Crystal  Space group  Case  Method  Remark  Result
AlN(10-10) surface with each top-layer Al capped by one OH and each top-layer N by one H  -  band of the bend of OH bonded to Al (mixed with the Al-O stretch of OH bonded to Al; 6 modes per cell), 0.9 nm² supercell  DFT (PBEsol)  not checked against measurements; rough, from few k-points  total in-plane IR intensity per cell (both components added) 640 km/mol
(0001) face of ruthenium with atomic oxygen adsorbed in one of every four hcp hollows (2×2 periodicity)  -  reaction Ru(dmbd)(CO)3 → C9H9O3Ru* + H* (by C-H scission, on the surface's metal atoms; Ru(dmbd)(CO)3 = tricarbonyl(2,3-dimethylbutadiene)ruthenium), 1.01 nm² surface unit cell  RPBE//r2SCAN+rVV10  not checked against measurements  energy change of reaction from isolated reactants to adsorbed products 1.34 eV
glassy InGaZnO4  -  O atom (bonded to 2 In, 1 Ga and 1 Zn; to 1 In, 1 Ga and 1 Zn without the defect; 3.30 Å from the defect) at interstitial H (charge -1; as a hydroxyl; nearest metals Ga at 2.2 Å, Zn at 2.4 Å, Ga at 2.4 Å, In at 2.9 Å and Ga at 3.0 Å)  LAK on r2SCAN geometries  such values missed their lab check; a learned potential made the glass; metals trap two of the electrons, and in HSE06 such forms are almost never as stable as charge +1; includes a lasting rearrangement of the glass  oxygen-17 quadrupolar coupling C_Q 2.09 MHz
beta-trisilicon tetranitride  P63/m  Au on the Si site, charge 0, spin 1/2, about C1 symmetry, nucleus: N with 2 Si at 1.73 to 1.74 Å and 1 Au at 2.05 Å, 3.05 Å from the atom with the most spin  DD-PBE0 on HSE06 geometries  the ground state is unsure; the sign means little, as η is near 1  CQ(¹⁴N) 4.66 MHz
adsorbed HCN on Ni/Si-terminated NiSi(111)  -  -  RPBE//rev-vdW-DF2  the same calculation in rev-vdW-DF2 missed its lab check  adsorption energy E_ads (negative = bound) -1.33 eV; formation energy (gas-phase references: CH4, NH3, H2) 1.87 eV
clean (110) facet of Mo  -  reaction [C2H5O]* + HfCl4 → Cl* + [C2H5O]HfCl3 at a full inhibitor layer of ethanol (bound by EtOH → C2H5O* + ½ H2; 5.9 per nm²), less one molecule per cell,, 1.54 nm² surface unit cell  optB88-vdW//r2SCAN+rVV10  not checked against measurements; the reference layer relaxed to a lower form; the top may be a constrained point on the way into the layer  ΔE‡ relative to the separated reactants 0.32 eV
gas-phase reaction Ti(NMe2)3(SH) → Ti(NMe2)3 + SH  -  -  PBE0-D3(BJ)  not checked against measurements  bond dissociation energy at 298 K (as an enthalpy) 352.4 kJ mol⁻¹; entropy of reaction at 298 K and 1 bar 147 J/(mol K)
amorphous In-Ga-Zn oxide (In:Ga:Zn = 1:3:2)  -  In atom (bonded to 4 O and 1 H; to 5 O without the defect; 2.12 Å from the defect) at an O vacancy holding one H (charge +1; as H on metal; the missing O was bonded to 1 In, 1 Ga and 2 Zn; nearest metals Ga at 1.8 Å, Zn at 1.9 Å, In at 2.4 Å, Zn at 2.6 Å and Ga at 3.6 Å)  DFT (r2SCAN)  such values missed their lab check, which had only other elements; a learned potential made the glass  C_Q (e²qQ/h) of ¹¹⁵In -219 MHz; quadrupolar asymmetry 0.27
non-crystalline SiO2 with 4.1 surface OH groups per square nanometer  -  reaction [C2H3O2]* + Hf(OtBu)4 → OtBu* + [C2H3O2]Hf(OtBu)3 (Hf(OtBu)4 = tetrakis(tert-butoxo)hafnium) at a full inhibitor layer of acetic acid (bound by AcOH + OH* → C2H3O2* + H2O; 3.4 per nm²), 1.45 nm² surface unit cell  optB88-vdW//r2SCAN+rVV10  not checked against measurements; one patch of a glass that a learned potential made; the slab has a lower form  energy change of reaction from isolated reactants to adsorbed products -1.56 eV; net reaction energy with reactants and products at infinite separation -0.18 eV
non-crystalline Ta2O5 with 4.7 surface OH groups per square nanometer  -  reaction Hf(NMe2)4 → HfC8H24N4(H2)* (in which the surface's O-H bond parts, with what it took from the surface in brackets; Hf(NMe2)4 = tetrakis(dimethylamido)hafnium) at a full inhibitor layer of trimethoxy(propyl)silane (bound by Si(nPr)(OMe)3 + H* → SiC5H13O2* + CH4O; 1.6 per nm²), less one molecule per cell,, at a gas pressure of 10 Pa, in a 1.27 nm² simulation cell  transition-state theory on HSE06-D3(BJ)//r2SCAN+rVV10  not checked against measurements; one patch of a glass that a learned potential made; the product can fall back, so it assumes a further step that takes 1 s; the slab has a lower form; with estimated vibrations  log10 of the site-normalized net reaction rate in s⁻¹ at 150 °C, with competing channels neglected -1.7; log10 of the site-normalized net reaction rate in s⁻¹ at 250 °C, with competing channels neglected -5.2; log10 of the site-normalized net reaction rate in s⁻¹ at 350 °C, with competing channels neglected -7.6
the aqueous cleavage of the Si-C bond of Si(CH3)3-CH3 (a cluster model of a low-k organosilicate) by water  -  3 further explicit waters, in pure water, dissociative path  ωB97M-V/SMD//B3LYP-D4  this method missed its lab check  E_elec(RC) rel. to isolated reactants -18.6 kJ mol⁻¹; electronic energy of the first transition state relative to the separated reactants (Si-C breaks and H transfer) 190.4 kJ/mol; electronic energy of the intermediate relative to the separated reactants (with the bond broken and nothing in its place) 194.2 kJ/mol; electronic energy of the post-reactive complex measured from the reactants at infinite separation -110.9 kJ mol⁻¹
HfF4(100)  -  reaction HfBr2* + F* + HBr(g) → HfBr3* + HF(g) at a top Hf atom (originally bonded to 6 F), 1.52 nm² cell  HSE06-D3(BJ)//r2SCAN+rVV10  not checked against measurements; a state may be metastable  reaction energy of ligand uptake 0.50 eV